{"compound": "(41-52) TB in WC-type TaN", "method": "r2SCAN meta-GGA", "remark": "a lower structure may exist", "smallest N-N interatomic spacing [Å]": 2.61, "minimum interatomic distance between N and Ta [Å]": 1.96, "smallest Ta-Ta interatomic spacing [Å]": 2.82}
{"compound": "the Σ25 (430)[001] symmetric tilt grain boundary in rock-salt ZrN", "method": "r2SCAN meta-GGA", "remark": "may depend on the cell's size", "smallest distance between two N atoms [Å]": 2.91, "min. N-Zr interatomic distance, d_min [Å]": 2.11, "smallest distance between two Zr atoms [Å]": 2.95}
{"compound": "Σ9 (771)/(-5-57)[1-10] asymmetric tilt grain boundary in rock-salt TiN", "method": "r2SCAN meta-GGA", "remark": "a lower structure may exist", "smallest distance between two N atoms [Å]": 2.72, "min. N-Ti interatomic distance, d_min [Å]": 1.89, "smallest distance between two Ti atoms [Å]": 2.75}